First-principles data

* GaN, Be–Mn defect pair (Be(Ga)–Mn(Ga)), charge -1, spin 2, about Cs symmetry, nucleus: Ga with 4 N at 1.92 to 1.96 Å, 3.23 Å from the atom with the most spin, mean of 2 alike: DD-PBE0 on HSE06 geometries ⁶⁹Ga quadrupole coupling constant -5.74 MHz, Voronoi spin population of the atom 0.009 electrons
* beta-Ga₂O₃ in C2/m, Ti–O defect pair (Ti(Ga)–Oᵢ), charge 0, spin 1/2, on the Ga site with 6 O at a mean 2.00 Å, about C1 symmetry, nucleus: Ga with 4 O at 1.83 to 1.90 Å, 2.38 Å from the atom with the most spin: HSE (remark: this charge is never the stable one) ⁶⁹Ga quadrupole coupling constant 24.9 MHz, electric field gradient asymmetry parameter 0.44, Voronoi spin population of the atom -0.004 electrons, l = 0 projected spin population in the atom's PAW sphere -0.002 electrons, PAW-sphere p spin population of the atom -0.004 electrons